formula & system & theory & remark & result \\
\hline
O-covered RuAl(110) at a coverage of 23.9 O atoms/nm², starting from the clean surface & 1.00 nm² cell & r²SCAN+rVV10 & a rebuilt layer, which a real surface needn't reach; from a provisional projection; r2SCAN+rVV10's magnetism here may be an artefact & initial mean ICOHP of intact Al–Ru backbonds, surface Al later bonded to 4 added O -1.80 eV; ⟨ICOHP⟩ of intact Al–Ru backbonds, after modification, surface Al with 4 added O -1.41 eV \\
ruthenium (0001) surface, bare before adsorption, with 23.8 × 10¹⁴ H atoms/cm² adsorbed & 0.76 nm² cell & r²SCAN+rVV10 & from a provisional projection & average back-bond ICOHP to Ru before surface modification (bonds that stay intact, surface Ru that receives 3 added H) -1.57 eV; bond-averaged ICOHP for intact back bonds from surface Ru with 3 added H to neighboring Ru, after modification -1.40 eV \\